Calculated properties

| Formula | System | Theory | Remark | Result |
|---|---|---|---|---|
| (NH2 + H)/Si(100)-(2×1) (one pair per dimer, all NH2 on one side of the row) | surface N atom (bonded to 2 H and Si, and to Si of the adsorbate; donating an H bond to N; level with the adsorbate-free surface's top heavy atom) beside intact adsorbed SiH2Cl2, coverage 0.85 per nm² | r2SCAN+rVV10 | at best metastable, as a reacted form is lower | minimum bond distance r_min(N–H) 1.02 Å; N-H bond length (max) 1.03 Å; internuclear distance of the nitrogen-silicon bond 1.82 Å; bond length between surface N and adsorbate Si 2.11 Å; H···acceptor distance of the hydrogen bond donated to N 2.22 Å |
| β-Si3N4(0001) with 6.0 NH2 and 6.0 NH per nm² | surface N atom (bonded to 2 H and Si, and to Hf of the adsorbate; donating an H bond to N; level with the adsorbate-free surface's top heavy atom; one of 3 alike) beside the adsorbed product of the step N-H* + HfI4 → N-HfI3* + HI, coverage 0.67 per nm² | r2SCAN+rVV10 | the product may have lower forms | minimum bond distance r_min(N–H) 1.01 Å; N-H bond length (max) 1.02 Å; internuclear distance of the nitrogen-silicon bond 1.75 Å; bond length between surface N and adsorbate Hf 2.37 Å; H···acceptor distance of the hydrogen bond donated to N 2.20 Å |